Computed values

crystal; symmetry; theory; remark; result; experiment
NiScV2O8; P-1; r2SCAN+U; the magnetic order is undecided; "largest atomic moment 1.00 μB; magnetisation 0.00 T; lead of parallel spins over the best other order -0.5 meV per magnetic atom"; -
BaMn₂N₂; No. 139; HSE06; -; "largest atomic moment 3.69 μB; magnetisation 0.00 T"; -
Mn(AsF₆)₂; No. 148; r2SCAN+U; -; "largest atomic moment 4.30 μB; magnetisation 0.00 T; lead of parallel spins over the best other order -1.2 meV per magnetic atom"; -
CaCo2B2; Pnma; r2SCAN; -; "largest atomic moment 0.49 μB; magnetisation 0.00 T; size of the spin polarisation at Fermi level 0.0 %; lead of parallel spins over the best other order -7 meV per magnetic atom"; -
SrGdMoO₄; No. 36; r2SCAN+U; -; "largest atomic moment 6.82 μB; magnetisation 0.00 T; lead of parallel spins over the best other order -53 meV per magnetic atom"; -
VWC₂; No. 194; r2SCAN; -; "largest atomic moment 0.80 μB; magnetisation 0.30 T; size of the spin polarisation at Fermi level 89 %; lead of parallel spins over the best other order 26.3 meV per magnetic atom"; -
ZnMnRhO4; Imma; r2SCAN; -; "largest atomic moment 3.35 μB; magnetisation 0.00 T; lead of parallel spins over the best other order -43 meV per magnetic atom"; -
Rb₁₁Ni₄Te₃O₁₉; No. 1; r2SCAN+U; the magnetic order is undecided; "largest atomic moment 1.70 μB; magnetisation 0.06 T; size of the spin polarisation at Fermi level 100 %; lead of parallel spins over the best other order -1 meV per magnetic atom"; -
Co₅Ga₃; No. 123; r2SCAN; the magnetic order is undecided; "largest atomic moment 1.74 μB; magnetisation 0.74 T; size of the spin polarisation at Fermi level 47 %; lead of parallel spins over the best other order 1 meV per magnetic atom"; -
Cu₇Mn₂O₈; No. 12; r2SCAN; -; "largest atomic moment 3.00 μB; magnetisation 0.28 T; size of the spin polarisation at Fermi level 98 %; lead of parallel spins over the best other order -28 meV per magnetic atom"; -
Sm₂MnRu₂RhSi₄; No. 21; r2SCAN; "4f moments left out; the magnetic order is undecided"; "largest atomic moment 2.91 μB; magnetisation 0.18 T; size of the spin polarisation at Fermi level 6 %; lead of parallel spins over the best other order 2 meV per magnetic atom"; -
Zr₄FeOsB₄; No. 25; PBE; -; "largest atomic moment 0.80 μB; magnetisation 0.03 T; size of the spin polarisation at Fermi level 17 %; lead of parallel spins over the best other order 0.0 meV per magnetic atom"; -
Cs₂NaMoF₆; No. 225; r2SCANh; -; "largest atomic moment 1.73 μB; magnetisation 0.00 T; lead of parallel spins over the best other order 0.0 meV per magnetic atom"; -
Sr₂Ni₅O₁₀Br₂; No. 2; r2SCAN+rVV10; the magnetic order is undecided; "largest atomic moment 0.81 μB; magnetisation 0.00 T; lead of parallel spins over the best other order -1 meV per magnetic atom"; -
CdFeTeO₆; No. 149; r2SCAN+U; -; "largest atomic moment 3.40 μB; magnetisation 0.00 T; lead of parallel spins over the best other order -5 meV per magnetic atom"; -
ThScSi; No. 129; r2SCAN; -; "largest atomic moment 0.08 μB; magnetisation 0.02 T; size of the spin polarisation at Fermi level 11 %; lead of parallel spins over the best other order 2 meV per magnetic atom"; -
CrCl₂; No. 140; r2SCAN+U+rVV10; -; "largest atomic moment 3.34 μB; magnetisation 0.00 T; lead of parallel spins over the best other order -51.1 meV per magnetic atom"; CrCl2 (Pnnm): ordered moment = 3.68 μB (for Cr, 4.2 K)
Pr2Fe2O3Se2; I4/mmm; r2SCAN; 4f moments left out; "largest atomic moment 3.20 μB; magnetisation 0.00 T; lead of parallel spins over the best other order -22 meV per magnetic atom"; -
neltnerite (CaMn₆SiO₁₂); -; r2SCAN+U; the magnetic order is undecided; "largest atomic moment 3.43 μB; magnetisation 1.31 T"; -
Mg₃CrSe₄; No. 221; r2SCAN; -; "largest atomic moment 3.72 μB; magnetisation 0.29 T; size of the spin polarisation at Fermi level 100 %; lead of parallel spins over the best other order 100 meV per magnetic atom"; -
UNpWB₆; No. 55; r2SCAN; -; "largest atomic moment 2.36 μB; magnetisation 0.00 T; size of the spin polarisation at Fermi level 0.0 %; lead of parallel spins over the best other order -63 meV per magnetic atom"; -
Ra₂TiTcO₆; No. 38; r2SCAN; -; "largest atomic moment 1.54 μB; magnetisation 0.00 T; lead of parallel spins over the best other order -367 meV per magnetic atom"; -
CsMnPdF6; P41; r2SCAN+rVV10; -; "largest atomic moment 3.20 μB; magnetisation 0.16 T; lead of parallel spins over the best other order -25 meV per magnetic atom"; -
CuFeF6; P42/n; r2SCAN+U; -; "largest atomic moment 3.99 μB; magnetisation 0.35 T; lead of parallel spins over the best other order 75 meV per magnetic atom"; -